[DFT (r2SCAN)] BiAl(BO3)2 [C2]: C44 = 7.6 GPa, C55 = 67.2 GPa, C66 = 36.8 GPa, C15 = -53.6 GPa, C25 = 8.1 GPa, C35 = -50.7 GPa
[DFT (r2SCAN)] Ni2AcLaSb2 [P-3m1, #164]: mean Bader charge on lanthanum atoms = 1.54 e, mean Bader charge on actinium atoms = 1.68 e, mean Bader charge on nickel atoms = -0.56 e, mean Bader charge on antimony atoms = -1.05 e
[DFT (r2SCAN)] Sc3PTe2 [C2/c, #15]: average volume of scandium atoms by Bader partitioning = 11.9 Å³, average volume of phosphorus atoms by Bader partitioning = 30.2 Å³, average volume of tellurium atoms by Bader partitioning = 36.5 Å³
[r²SCAN+rVV10] C6H4O2NI [P2_1, #4]: formation energy per atom = -0.01 eV/atom
[DFT (r2SCAN)] GaZn2Ta [P4/mmm, #123]: color coordinate L* = 74, a* value = -3, b* = -4, CIELAB chroma C* = 5
[r²SCAN + spin-orbit coupling] Be2Ag2RbF7 [R32, #155]: hole-band spin splitting = 27 meV, spin splitting of the conduction band = 0.00 meV
[r²SCAN+rVV10] K4P21I [Cmcm, #63]: me*[001] = 0.59 m0, electron effective mass along the b axis = 0.96 m0, effective electron mass in the a direction = 3.1 m0
[DFT (r2SCAN)] A15 Mo3Os [Pm-3n], 189Os Mössbauer spectrum: Os IS (vs. 189Ir source) = -1.40 mm/s, eQV_zz(Os) = 0.00 mm/s
[DFT (r2SCAN)] SnAlHf6 [P4/mmm, #123]: electron occupation of the 5p subshell per tin atom = 3.0, Sn 5p-band center vs. EF (occupied states) = -3.36 eV
[DFT (r2SCAN)] RbAgRuF6 [P312]: me* in the ab plane = 26 m0
[DFT (r2SCAN)] Ir2VScSb2 [Pmn2_1, #31]: electron occupation of the 3d subshell per scandium atom = 1.9, VBM-referenced center of mass of the occupied Sc 3d partial DOS = -2.19 eV, electron occupation of the 3d subshell per vanadium atom = 3.8, VBM-referenced center of mass of the occupied V 3d partial DOS = -2.03 eV, electron occupation of the 5d subshell per iridium atom = 8.1, VBM-referenced center of mass of the occupied Ir 5d partial DOS = -3.22 eV
[DFT (r2SCAN)] Rh2RuNi [Pmmm, #47]: Drude plasma frequency = 5.94 eV, root-mean-square Fermi velocity = 4.14 ×10⁵ m/s, resistivity–mean free path product (ρλ) = 6.28 ×10⁻¹⁶ Ω m², ωp,min = 5.03 eV, largest intraband plasma frequency = 6.87 eV, resistivity scaling figure of merit ρλ for the best axis = 4.62 ×10⁻¹⁶ Ω m²